With r²SCAN, we obtain for CaOsPtSi2 (space group #119) a formation enthalpy of -0.8 eV atom⁻¹.

Calculations on Sr3Ca3Ga4As8 (space group #5) with PBEsol+D3 yield a formation enthalpy of -0.9 eV atom⁻¹.